DFT results

SrBi2O4 in C2/m; r2SCAN+rVV10; shear modulus G: 21 GPa; Young's modulus E: 51 GPa
Ag2CdZn3In2S8 in P1; DFT (r2SCAN); shear modulus G: 21 GPa; Young's modulus E: 58 GPa
LiY4Mg3 in R-3m; DFT (r2SCAN); shear modulus G: 21 GPa; Young's modulus E: 55 GPa
Na2MnSnS4 in P2/m; r2SCAN+rVV10; shear modulus G: 35 GPa; Young's modulus E: 86 GPa
Ag2Se in Pnma; r2SCAN+rVV10; shear modulus G: 16 GPa; Young's modulus E: 46 GPa
Ti4BN2 in Cmcm; DFT (r2SCAN); shear modulus G: 146 GPa; Young's modulus E: 362 GPa
TiW2Ge6 in C222; DFT (r2SCAN); shear modulus G: 117 GPa; Young's modulus E: 285 GPa
MgB2C2 in Pnnm; r2SCAN+rVV10; shear modulus G: 129 GPa; Young's modulus E: 301 GPa
CaPtCd2 in Pnma; DFT (r2SCAN); shear modulus G: 25 GPa; Young's modulus E: 66 GPa
Sr3Zn8 in Immm; DFT (r2SCAN); shear modulus G: 19 GPa; Young's modulus E: 51 GPa
CaAg2Zn3 in P6/mmm; DFT (r2SCAN); shear modulus G: 32 GPa; Young's modulus E: 83 GPa
LiHf3N4 in I4/mmm; DFT (r2SCAN); shear modulus G: 179 GPa; Young's modulus E: 430 GPa
Sc4GeSe3 in Pm-3m; DFT (r2SCAN); shear modulus G: 56 GPa; Young's modulus E: 139 GPa
AgMgGaSe3 in C222; r2SCAN+rVV10; shear modulus G: 17 GPa; Young's modulus E: 47 GPa
Lu2Se in P6_3/mmc; DFT (r2SCAN); shear modulus G: 46 GPa; Young's modulus E: 111 GPa
InSbTe3 in P2/m; r2SCAN+rVV10; shear modulus G: 15 GPa; Young's modulus E: 39 GPa